We ran hybrid DFT (HSE06) on the (001) facet of ZrTaW<sub>2</sub>C<sub>4</sub> in P2<sub>1</sub>/m (d<sub>slab</sub> = 9.0 Å) and found that its N(E) within ~0.2 eV of E<sub>F</sub> is 0.321 states/eV per atom.